Formula, Space group, System, Theory, Remark, VBM depth below vacuum [eV]
monoclinic VPt3S4Se4, "Pm, monoclinic", "two-dimensional structure, 1-layer-thick film", HSE06+D3, doubtful, 6.11